Computed values

A nearest-neighbor Oᵢ–Cl_C pair in 4H-silicon carbide (4H polytype, charge 0, spin 1/2, on the quasi-cubic site of C, about Cs symmetry, nucleus: C with 4 Si at 1.85 to 1.89 Å, 1.85 Å from the atom with the most spin, mean of 2 alike) was studied in r2SCAN on HSE06 geometries (remark: in a test radical the isotropic part was over 25% off the all-electron value), where its isotropic ¹³C hyperfine coupling constant equals 62.8 MHz and its ¹³C anisotropic hyperfine parameter b (A∥ = a + 2b) equals 1.91 MHz.